Computed values

Crystal; Symmetry; Case; Functional; Result
Y5Ir3; P63/mcm; (0001) surface, another cut; DFT-r2SCAN; specific surface energy 1.01 J/m^2
V2HfB2; I4/mmm; -; DFT-r2SCAN; E_f -0.70 eV atom⁻¹
Fe4MnTi(0001) surface; P-3m1; -; DFT-r2SCAN; specific surface energy 2.39 J/m^2
ordered In0.5Ga0.5As0.5P0.5; R3m; -; DFT-HSE06; "calculated direct band gap 0.71 eV; calculated fundamental gap including spin–orbit effects 0.59 eV"
Ga2GeS; I-42d; -; GW (G₀W₀@HSE06); calculated band gap 1.79 eV
K2NaAlO3; C2/m; -; DFT-r2SCAN; "energy relative to competing phases 32 meV per atom; E_coh per atom 4.31 eV atom⁻¹"
Ti2NbSi; P42/n; -; DFT-r2SCAN; E_f -0.52 eV atom⁻¹
CdBi2O5; Pbca; light: 638, lifetime: 1, gap: G0W0, bands: semilocal; G₀W₀@r²SCAN, with r²SCAN's spin-orbit correction; calculated absorber band gap in the cell 1.69 eV